{"compound": "Cu3In", "space_group": "#139", "method": "r²SCAN", "lattice constant a [Å]": 3.884, "lattice constant c [Å]": 7.327, "density [g/cm³]": 9.178, "mean distance to the nearest neighbour [Å]": 2.670, "shortest distance between two atoms [Å]": 2.670}
{"compound": "YSiTe3", "space_group": "#162", "system": "Sb_Te, 1 out of 18", "method": "r2SCAN+D3(BJ)", "lattice constant a [Å]": 7.286, "lattice constant c [Å]": 7.192, "mean distance from the doped site to its nearest neighbour [Å]": 2.529, "change in volume per atom [%]": -0.592}